DFT results

Q: What does PBEsol ΔSCF on r²SCAN+rVV10 geometries give for a surface Ga atom (bonded to 4 O, and to F of the adsorbate; 1.9 Å below the adsorbate-free surface's top heavy atom) beside reacted HF (split into F (on Ga) and H2O (with OH from the slab, with no bond to the surface)) on β-phase Ga2O3 (010) facet with a hydroxyl layer of 5.8 terminally bound and 5.8 bridge-bonded OH per nm² (θ = 0.73 nm⁻²) (remark: its lab check passed, but had no case like this; other products may be lower)?
A: The Ga 2p3/2 binding energy shift relative to the substrate peak is 0.35 eV.

Q: What does HSE06 ΔSCF on r²SCAN+rVV10 geometries give for a surface Ga atom (bonded to 3 N, and to C of the adsorbate; 0.1 Å above the adsorbate-free surface's top heavy atom; one of 2 alike) beside intact adsorbed hexafluorobutadiene on clean GaN(10-10) (θ = 1.01 nm⁻²) (remark: its lab check passed, but had no case like this)?
A: The Ga 2p3/2 binding energy shift relative to the substrate peak is 0.34 eV.

Task: estimate the PBEsol ΔSCF on r²SCAN+rVV10 geometries result for a surface Ga atom (bonded to 3 O, and to N of the adsorbate; 1.1 Å below the adsorbate-free surface's top heavy atom) beside the adsorbed product of the step O-Zr(C5H5)(NMe2)2* + H2O → O-Zr(C5H5)(NMe2)(OH)* + HNMe2 (earlier: ZrCp(NMe2)3 binds at O-H and loses NMe2 as HNMe2) on amorphous InGaZnO4 with 6.9 OH per nm² (coverage 0.86 per nm²) (remark: its lab check passed, but had no case like this; one small patch, and a learned potential made the glass; the surface is metastable, as it has a lower form; the product may have lower forms).
Answer: Ga 2p3/2 binding energy shift relative to the substrate peak 0.21 eV